HSE06 gives Ag on In's site in bixbyite In2O3 in Ia-3 (charge +1, spin 1/2, on the In site with 6 O at a mean 2.18 Å, about Ci symmetry, nucleus: In with 6 O at 2.13 to 2.22 Å, 3.87 Å from the atom with the most spin, mean of 2 alike) (remark: the isotropic part lacks core polarization) a ¹¹⁵In isotropic hyperfine constant of -56.8 MHz and a b(¹¹⁵In) (A∥ = a + 2b) of 2.14 MHz.